First-principles data

With r2SCAN+rVV10, we obtain for an F atom (bonded to Xe) of intact adsorbed XeF2 on a-HfO₂ (6.7 F/nm²) (surface coverage 0.84 nm⁻²) (remark: one small patch, and a learned potential made the glass; the surface is metastable, as it has a lower form; at best metastable, as a reacted form is lower) a fluorine–xenon bond length of 1.95 Å and a height h above the top non-H atom of the adsorbate-free slab of 2.4 Å.

Calculations on SiH3(NMe2) adsorbed on GaAs(100)-(2×2), ending in As-S pairs (coverage 0.78 per nm², intact) with r2SCAN+rVV10 yield a Bader charge on the adsorbate (net, positive for electron loss) of 0.04 e and an adsorption-induced vacuum level shift of -0.49 eV.